First-principles data

AgCuSbO<sub>4</sub> (#74); r2SCAN (remark: may be too low, without LO-TO splitting); maximum phonon frequency 633 cm-1
Li2MnP4O12 (Pnma); HSE06; high-frequency dielectric constant 2.51; index of refraction 1.58; double refraction 0.012; reflectivity below the band gap 0.051; electronic polarizability α<sub>e</sub> 17.7 Å³ per formula unit